TiSi2O6 glass, one CH4 molecule, at one cell's bottleneck, in a ring of 4 Ti, 4 Si and 8 O atoms, centred 1.79 Å from the nearest atom of the undisturbed glass, closest contact H to O 2.20 Å
functional: r2SCAN on r2SCAN+rVV10 geometries
remark: not checked against measurements; a learned potential made the glass; bonds of the glass change
barrier to permeation (highest point of the easiest path through the glass, relative to the free gas): 2.11 eV
barrier to diffusion (highest point of the easiest path through the glass, relative to the lowest site): 2.18 eV

anatase TiO2 in I41/amd, no. 141, Bi substituting for Ti (Bi_Ti), charge -1, atom: Bi with 6 O at 2.17 to 2.30 Å, part of the defect
functional: HSE06 ΔSCF on r2SCAN geometries
remark: such values missed their lab check, which had only other elements; the frozen core may make Bi's shifts too large
core-level Bi 4f binding-energy shift (relative to Bi on Ti's site at charge +1): -1.26 eV

c-BN, Bi substituting for B (Bi_B)
functional: HSE06 hybrid DFT
remark: not converged with the cell's size
emission width at 300 K (electron capture at charge +2): 0.68 eV

Nb2O5 glass, reaction Nb-O + H2 → Nb-H + H-O of one molecule with one Nb-O bond, for one 3.99 Å Nb–O bond chosen for its low-energy transition state, attacked Nb coordinated by 6 O, leaving O by 2 Nb, Nb–O–Nb angles 55° and 167° to that bond
functional: r2SCAN on r2SCAN+rVV10 geometries
remark: barely checked against measurements; a learned potential made the glass; other bonds change too; probably about 0.2 eV too low, to judge by coupled cluster on molecules; the search is unsure in glasses with a metal; reducing the cations instead may be far more favourable; the attacked bond doesn't fully break
activation barrier (from the molecule's lowest state beside the bond): 0.68 eV